DFT results

At the r²SCAN level, a chlorine substitutional on oxygen (site 1 of 3) in titanium vanadium oxide (TiV₃O₈) [Cmmm] (1/16 substitution) shows a density of states within about 0.4 eV of the Fermi level of 0.210 states/eV per atom, a spin polarisation near the Fermi level of 98.93 %, a net spin moment of the cell of 7 μB and a largest spin moment on one atom of 1.021 μB.